rev-vdW-DF2 run on a-SiO₂ surface at a coverage of 4.1 OH/nm², band of the antisymmetric C-H stretch of CH3 bonded to Si (6 modes per cell) at the reacting site after the step O-H* + SiMe3(OEt) → O-SiMe3* + EtOH, cell covering 1.5 square nanometres (remark: one small patch, and a learned potential made the glass; the product may have lower forms) finished: mean bond length ⟨r⟩ of the stretching bonds = 1.102 Å
r2SCAN+rVV10 run on hydroxylated m-HfO₂(-111) with 2.3 terminal and 2.3 bridging OH groups per nm², band of the symmetric C-H stretch of CH3 bonded to Si (the lower in wavenumber of 2 such; one mode per cell) at the reacting site after the step O-H* + SiMe2(NMe2)2 → O-SiMe2(NMe2)* + HNMe2, cell covering 1.3 square nanometres (remark: the product may have lower forms) finished: mean bond length ⟨r⟩ of the stretching bonds = 1.099 Å, longitudinal Cartesian force constant between the bonded atoms = 28.9 eV/Å²
PBEsol run on Si(001)-(2×1):H surface (termination intact outside the sites involved), band of the antisymmetric Si-H stretch of SiH3 bonded to Si (2 modes per cell) at the reacting site after the step Si2H6(g) → SiH3* + SiH3* (at the two atoms of one dimer (bare Si and bare Ge)), cell covering 2.4 square nanometres (remark: the product may have lower forms) finished: mean bond length ⟨r⟩ of the stretching bonds = 1.500 Å
PBEsol run on Si0.5Ge0.5(100)-(2×1), with one H on each dimer atom, band of the symmetric Hf-Cl stretch of Cl bonded to Hf (one mode per cell) at the reacting site after the step Si-H* + HfCl4 → Si-HfCl3* + HCl, 1.2 nm² cell (remark: one random arrangement of the alloy; the product may have lower forms) finished: mean bond length ⟨r⟩ of the stretching bonds = 2.300 Å
r2SCAN+rVV10 run on β-Si₃N₄(0001) surface terminated with 6.0 NH₂ and 6.0 NH per nm², band of the antisymmetric N-H stretch of weakly hydrogen-bonded NH2 bonded to Si (one mode per cell) at the reacting site after the step N-H* + SiH3(NiPr2) → N-SiH3* + HNiPr2, cell covering 1.5 square nanometres (remark: the product may have lower forms) finished: mean bond length ⟨r⟩ of the stretching bonds = 1.011 Å, longitudinal Cartesian force constant between the bonded atoms = 41.9 eV/Å², hydrogen-bonding distance r(H···N) = 2.26 Å
rev-vdW-DF2 run on hydroxylated β-Ga₂O₃(010) (5.8 terminal OH/nm², 5.8 bridging OH/nm²), band of the Ga-O stretch of OH bonded to Ga (mixed with the antisymmetric Ga-O stretch of OH bonded to two Ga; the 2nd highest in wavenumber of 3 such; 2 modes per cell), cell covering 1.4 square nanometres finished: mean bond length ⟨r⟩ of the stretching bonds = 1.888 Å
rev-vdW-DF2 run on Ge(100)-(2×1) with coadsorbed OH and H (one pair per dimer, all OH along one edge of the dimer row), band of the O-H stretch of OH bonded to Ge (2 modes per cell) at the reacting site before the step O-H* + Hf(NMe2)4 → O-Hf(NMe2)3* + HNMe2, cell covering 1.3 square nanometres finished: mean bond length ⟨r⟩ of the stretching bonds = 0.976 Å
r2SCAN+rVV10 run on clean Mo(110), band of the S-C stretch of CH2 bonded to C and S (mixed with the skeletal bend at Mo bonded to 10 Mo and S; one mode per cell) at the reacting site after the step EtSH → SEt* + H* (EtSH dissociates at a bond to H), cell covering 1.1 square nanometres (remark: the product may have lower forms) finished: mean bond length ⟨r⟩ of the stretching bonds = 1.849 Å, longitudinal Cartesian force constant between the bonded atoms = 7.3 eV/Å², participation of the named motion in the band = 50 %
r2SCAN+rVV10 run on GaN(0001), with three Cl for every four top Ga atoms, band of the Ga-Cl stretch of Cl bonded to Ga (mixed with the motion of the slab's own bonds; 3 modes per cell), cell covering 1.0 square nanometres (remark: the slab has an unscreened polarization field) finished: mean bond length ⟨r⟩ of the stretching bonds = 2.173 Å, longitudinal Cartesian force constant between the bonded atoms = 10.9 eV/Å²
r2SCAN+rVV10 run on amorphous Si₂N₂O slab bearing 1.7 NH₂, 3.4 OH and 3.4 NH per square nanometer of surface, band of the Si-O stretch of OH bonded to Si (the lower in wavenumber of 2 such; 2 modes per cell), cell covering 1.2 square nanometres (remark: one small patch, and a learned potential made the glass) finished: mean bond length ⟨r⟩ of the stretching bonds = 1.636 Å, longitudinal Cartesian force constant between the bonded atoms = 25.5 eV/Å², participation of the named motion in the band = 51 %
PBEsol run on AlN(10-10), with one NH2 on each top Al and one H on each top N, band of the antisymmetric C-H stretch of CH3 bonded to N (mixed with the C-H stretch of CH3 bonded to N; the lower in wavenumber of 2 such; 5 modes per cell) at the reacting site after the step N-H* + Hf(NMe2)4 → N-Hf(NMe2)3* + HNMe2, 0.9 nm² cell (remark: the product may have lower forms) finished: mean bond length ⟨r⟩ of the stretching bonds = 1.116 Å